First-principles data

Crystal & Theory & Remark & Adsorption energy at the base of the step, with respect to an isolated atom (negative means binding) [eV] \\
\hline
isolated Hf(ads) at step B (triangular microfacet) of Pd(111) & RPBE & the same calculation in r2SCAN+rVV10 missed its lab check on metal adatoms; the adatom is metastable, as it's lower once it enters or rearranges the surface; the slab's magnetism may be an artefact & -7.935 \\
single Al adatom at a B-type step on Al(111) with Ge in every other edge site & DFT (PBEsol) & the same calculation in r2SCAN+rVV10 missed its lab check on metal adatoms; the adatom is metastable, as it's lower once it enters or rearranges the surface; the added element's arrangement is assumed & -3.444 \\